{"compound": "PbBiTe", "space_group": "P3m1", "system": "compare: mixture", "method": "RPBE", "band gap in RPBE [eV]": 0.00}